First-principles data

Mg$_{2}$CdO$_{2}$(SO$_{4}$) (P$\bar{1}$, no. 2) by DFT-r2SCAN -> electron mass (at 18° from [110]) 0.43 m_e, electron mass (at 19° from [01−1]) 0.49 m_e, electron mass (at 12° from [1−1−1]) 0.55 m_e
K2GeAs2 (Ibam) by r²SCAN+rVV10 -> electron mass (along c) 1.0 m_e, electron mass (along a) 1.2 m_e, electron mass (along b) 1.6 m_e
La$_{3}$BiSe$_{6}$ (Cmc2$_{1}$, no. 36) by r²SCAN+rVV10 -> electron mass (along b) 0.83 m_e, electron mass (along a) 0.94 m_e, electron mass (along c) 1.4 m_e
Li$_{5}$AlS$_{4}$ (Pmmn, no. 59) by DFT-r2SCAN -> electron mass (along b) 0.33 m_e, electron mass (along a) 0.43 m_e, electron mass (along c) 0.82 m_e
KNa2NpF6 (R3) by DFT-r2SCAN -> electron mass (in the ab plane) 2.4 m_e, electron mass (along c) 2.2 m_e
MgMnV$_{4}$O$_{12}$ (C2, no. 5) by r²SCAN+U -> electron mass (along c) 4.9 m_e, electron mass (normal to the bc plane) 28 m_e, electron mass (along b) 44 m_e
SrMn$_{3}$O$_{6}$ (Cc, no. 9) by r²SCAN+U -> electron mass (at 2° from [101]) 1.6 m_e, electron mass (at 24° from [10−1]) 4.4 m_e, electron mass (along b) 13 m_e
Zn2PtBr8 (C2/m) by r²SCAN+rVV10 -> electron mass (normal to the bc plane) 5.8 m_e, electron mass (along b) 11 m_e, electron mass (along c) 18 m_e